First-principles data

Within r2SCAN+rVV10, PdTaTe₄ [Cm] is found to have an a-axis length of 14.11 Å, a b-axis lattice constant of 3.818 Å, a lattice constant c of 6.487 Å, a calculated density of 8.278 g cm⁻³, a mean nearest-neighbour distance of 2.706 Å and a β (conventional cell) of 113.7 degrees.